DFT results

Task: estimate the r²SCAN result for Sn–Sb–Se glass (8 at.% Sn, 34 at.% Sb and 58 at.% Se) (remark: a learned potential made the glass).
Answer: static dielectric constant 35.152

Task: estimate the r²SCAN result for amorphous Al89Si11 oxynitride with 45% N (remark: a learned potential made the glass).
Answer: static dielectric constant 9.471

Task: estimate the r2SCAN+rVV10 result for amorphous As5Te50S45 (remark: a learned potential made the glass).
Answer: static dielectric constant 24.1

Task: estimate the r²SCAN result for SiC glass (atomic ratio Si:C = 76:24, density 2.428 g/cm³) (remark: a learned potential made the glass).
Answer: static dielectric constant 19.740

Task: estimate the r²SCAN result for Hf-Sc-O-N glass (cation ratio Hf:Sc = 56:44, N/(N+O) = 0.06) (remark: a learned potential made the glass).
Answer: static dielectric constant 20.081

Q: What does r²SCAN give for Ge–Se glass (15 at.% Ge and 85 at.% Se) (remark: a learned potential made the glass)?
A: The static dielectric constant is 8.296.

Q: What does r²SCAN give for TaGeOx glass (Ta:Ge = 93:7) (remark: a learned potential made the glass)?
A: The static dielectric constant is 18.162.

Task: estimate the r²SCAN result for amorphous Ti80Zn20 oxide (remark: a learned potential made the glass).
Answer: static dielectric constant 30.102